DFT results

We ran LC-ωPBE-D3(BJ)/SMD//B3LYP-D4 on In–As bond cleavage in InCl2(H2O)-AsH2 (a cluster model of InAs) by H3PO4 in aqueous solution (3 further explicit waters, etchant at 1 mol/L, a path on which the metal first binds the new group) (remark: this method missed its lab check; includes the metal's uptake of water; the metal may hold too few waters) and found that its relative Gibbs energy of the post-reaction complex (25 °C, separated reactants as zero) is -4.7 kJ/mol.

When B at the Cu(111)/TiN(111) coincidence interface with Ti-terminated TiN (one solute atom per 0.66 nm², matched at 4:3 surface cells, rotated by 30°, TiN strained by -2.4% and -2.4%) is calculated with RPBE (remark: the same calculation in r2SCAN missed its lab check; an idealized interface, with no sites tried inside the TiN; the conductor would break within itself first), the ΔW_sep per solute atom (Rice-Wang), solute on the TiN fracture surface, negative for embrittlement is 0.48 eV.

When an interstitial H atom near the interface of a GeO2 layer on Ge(111) (2.2 Å into the amorphous GeO2 from interface 1, bonded to 1 O at charge +1, bonded to 1 O at charge -1) is calculated with HISS (remark: one site in one model; one charge is only metastable; includes a wider rearrangement of the stack; the H stays a proton, with its electrons on the stack's own atoms; the same calculation in HSE06 missed its lab check), the +1/-1 trap level above the germanium valence band edge is 0.94 eV.

When the precursor complex for the gas-phase NiCl2 + SiCl2 → Ni(SiCl3)Cl insertion (triplet) is calculated with r2SCAN-D4//ωB97X-D3(BJ) (remark: not checked against measurements), the H − H(separated reactants) at 298 K is -122.6 kJ/mol.